Calculated properties

Cu3La (space group R-3m) / r2SCAN+rVV10 / bulk modulus: 96 GPa
B1 AgF / DFT (r2SCAN) / net moment: 0.0 μB per atom
MoW7 (10-14) surface (space group R-3m) / DFT (r2SCAN) / surface energy: 3.6 J/m²
La2NiGeO6 (space group R-3) / r2SCAN+U / shear modulus: 74 GPa / Young's modulus: 195 GPa
CCaN2 (space group R-3m) / DFT (r2SCAN) / bulk modulus: 75 GPa
Pd9S (001) surface (space group I4/mmm) / r2SCAN+rVV10 / surface energy: 0.3 J/m²
C2Hf3Pt2 (space group R-3m) / DFT (r2SCAN) / shear modulus: 76 GPa / Young's modulus: 201 GPa
MnCo4Pt3 (space group R-3m) / DFT (r2SCAN) / volume: 13 Å³ per atom
Al4Ba6Mg19 (space group F-43m) / DFT (r2SCAN) / volume: 28 Å³ per atom
Ni16Pt15AuGe7Si24B (space group P1), (001) surface, no spin / DFT (r2SCAN) / surface energy: 0.9 J/m²
CuGe2 (space group Fm-3m) / DFT (r2SCAN) / energy of formation: 0.2 eV per atom
IrSnTa (space group P4_2/mmc) / DFT (r2SCAN) / volume: 20 Å³ per atom
BrLaTe (space group Pnma) / DD-r2SCANH with spin-orbit coupling / excess of the least direct gap over the band gap by DD-r2SCANH: 0.02 eV
GeO6Sn2 (space group P4_2/mnm) / hybrid DFT (HSE06) / theoretical least direct gap: 2.94 eV / theoretical band gap with spin-orbit coupling: 2.94 eV
Cl4GdLa3O4 (space group Pmm2) / DFT (r2SCAN) / theoretical band gap: 4.5 eV
Al5BiMg3Te9 (space group P1) / r2SCAN+rVV10 / energy above competing phases: 18 meV/atom / cohesive energy: 3.37 eV/atom
La2PbSb2SeTe2 (001) surface (space group P4/nmm) / DFT (PBEsol) / work function: 4.3 eV
As24BeMg11Si11Sn (space group P1) / r2SCANh / theoretical band gap: 2.0 eV
Ca4N7Zr4 (space group R3m) / DFT (r2SCAN) / net moment: 0.0 μB per atom
Al16Hf7NO39P (space group P1) / r2SCAN0 / volume: 11 Å³ per atom
Ga8Ho3 (114) surface (space group Immm) / DFT (r2SCAN) (remark: on (114), next to Ho) / barrier to splitting gaseous H2 in r2SCAN: 0.25 eV / barrier to splitting adsorbed H2 in r2SCAN: 0.49 eV / transition-state energy for splitting H2 in r2SCAN: 0.25 eV
HLiO4SiZn (space group P2_1) / r2SCAN+D4 / shear modulus: 29 GPa / Young's modulus: 80 GPa
fcc B6Fe23 (111) surface / RPBE / adsorption energy of O by RPBE: -0.72 eV
MgTi2B6 (space group P6/mmm) / DFT (r2SCAN) / volume: 9 Å³ per atom
AlSiSr (space group P-6m2) / DFT (r2SCAN) / volume: 25 Å³ per atom
As2O6Sn (space group P-31m) / HSE06 with spin-orbit coupling where it matters, over all directions / mean electron mass: 0.35 electron masses
O13W4 (space group P1) / DFT (r2SCAN) / volume: 16 Å³ per atom
AlLaPt2 (0001) surface (space group P6_3/mmc) / DFT (r2SCAN) / surface energy: 1.3 J/m²
O21SnTa3Y8 (100) surface (space group C2) / DFT (r2SCAN) / surface energy: 1.6 J/m²
Ir3Li3Sc2 (space group P4/mmm) / DFT (r2SCAN) / shear modulus: 45 GPa / Young's modulus: 112 GPa
tetragonal CsN3 (102) surface / DFT (r2SCAN) / surface energy: 0.2 J/m²
Al2Be2CsSbTe4 (space group C222) / HSE06+D3 / theoretical band gap: 0.0 eV